Compound & System & Method & Remark & Result \\
\hline
hydrogen interstitial defect in a-In-Ge-O, In/Ge = 5/1 & simulation cell of 155 atoms, sample ID 1, Fermi level at the conduction band bottom, energies vs. ½H$_2$ & HSE06 (relaxed in HSE06) & a learned potential made the glass; not checked against measurements & E$_f$ at the most stable site (q = +1) -1.07 eV; defect formation energy at the lowest-energy site (q = -1, only the hydride counted for q = -1) 1.24 eV; formation energy of a hydroxyl with two nearby trapped electrons at the most stable site in charge state -1 0.23 eV \\
hydrogen interstitial defect in a-In-Mg-O, In/Mg = 5/1 & simulation cell of 145 atoms, sample ID 6, Fermi level at the conduction band bottom, energies vs. ½H$_2$ & DD-PBE0 & a learned potential made the glass; not checked against measurements; includes a lasting rearrangement of the glass & formation energy of a hydroxyl with two nearby trapped electrons at the most stable site in charge state -1 0.11 eV \\
interstitial H in amorphous In-Hf-Zn-O with an In:Hf:Zn atomic ratio of 3:1:2 & simulation cell of 145 atoms, sample ID 2, Fermi level at the conduction band bottom, energies vs. ½H$_2$ & HISS & a learned potential made the glass; not checked against measurements & E$_f$ at the most stable site (q = +1) -0.53 eV; defect formation energy at the lowest-energy site (q = -1, only the hydride counted for q = -1) 0.25 eV; formation energy of a hydroxyl with two nearby trapped electrons at the most stable site in charge state -1 0.34 eV \\
interstitial H in amorphous In-Ga-Mg-O with an In:Ga:Mg atomic ratio of 1:1:1 & simulation cell of 154 atoms, sample ID 1, Fermi level at the conduction band bottom, energies vs. ½H$_2$ & r2SCAN & a learned potential made the glass; not checked against measurements; corrected for the glass's own relaxation & E$_f$ at the most stable site (q = +1) -0.78 eV \\
an O vacancy in amorphous InGaZnO4 (cooled at 3 K/ps) & 168-atom sample no. 1, Fermi level at the conduction band minimum, against ½O2 & HISS & a learned potential made the glass; not checked against measurements & E$_f$ at the most stable site (q = +2) 3.01 eV \\